Computed values

Task: estimate the LDA result for ordered Ga0.4Al0.6P (I-4m2).
Answer: ΔH_f -0.53 eV/atom

Q: What does optB86b-vdW give for Pd5Ti3 (P4/mmm) (remark: doubtful: it includes the strain energy of another functional's geometry)?
A: The ΔH_f is -0.62 eV/atom.